{"formula": "amorphous-phase InGaZnO₄", "case": "O atom (bonded to 2 In and 1 Ga; 2.96 Å from the defect) at an O vacancy holding one H (charge -1; as H on metal; the missing O was bonded to 2 In, 1 Ga and 1 Zn; nearest metals In at 1.6 Å, In at 2.0 Å, Zn at 2.2 Å, Ga at 3.3 Å and Ga at 3.4 Å)", "xc": "HSE06 on r²SCAN geometries", "remark": "such values missed their lab check; a learned potential made the glass; metals trap two of the electrons, and in HSE06 such forms are almost never as stable as charge +1", "¹⁷O QCC (C_Q) [MHz]": 6.30}